Calculated properties

When the aqueous cleavage of the Si-O bond of SiH-O at a corner of the cage Si4O6, whose other corners bear H (a cluster model of hydrogen silsesquioxane) by water (3 further explicit waters, in pure water, associative path) is calculated with ωB97M-V/C-PCM//B3LYP-D4 (remark: this method missed its lab check; no saddle was found, so a constrained structure stands in for it), the relative Gibbs energy of TS1 (Si-O formation, 25 °C, separated reactants taken as zero) is 38.7 kJ mol⁻¹.